Ge on Ga's site next to a vacancy of N in wurtzite GaN (P63mc) (net spin 0 μB at charge +2 and 1 μB at charge +1, in a metastable form at charge +1) was studied in DD-r²SCAN (remark: the pair isn't bound at some charges; from an extrapolated curve; such barriers missed their lab check, and real ones can be far lower), where its classical electron capture barrier at charge +2 from the configuration coordinate diagram equals 0.06 eV.

Within DD-PBE0 on HSE06 geometries, Mg on Ti's site next to a vacancy of O in rutile TiO2 (P42/mnm) (charge +1, spin 1/2, about C1 symmetry, nucleus: Mg with 5 O at 1.95 to 2.02 Å, part of the defect, 2.0 Å from the atom with the most spin) (remark: this charge is never the stable one) is found to have a C_Q(²⁵Mg) of 11.3 MHz and a N↑ − N↓ in the atom's Voronoi cell of -0.004 electrons.

The reaction Si-O + H2S → Si-SH + H-O of one molecule with one Si-O bond in organosilicate glass (SiCOH) with one methyl group to three Si (modelled as Si30C10O55H30) (at one 1.63 Å bond picked for a low product, with the attacked Si bonded to 3 O and 1 C, and the leaving O to 2 Si at an angle of 151° to the bond, before the molecule comes) was studied in r²SCAN+rVV10 (remark: the glass is a bond-switching model), where its atoms-in-molecules (AIM) charge on the Si undergoing attack equals 3.15 e and its QTAIM charge of the leaving O atom equals -1.65 e.

Within optB88-vdW//rev-vdW-DF2, the surface reaction Ni(CO)4(ad) → Ni(CO)3(ad) + CO(ad) on Si-terminated NiSi2(111) after deposition of 15.6 Si atoms/nm² (1.15 nm² cell) (remark: this method puts whole depositions too far uphill) is found to have a ΔE_rxn (species adsorbed separately) of 0.07 eV.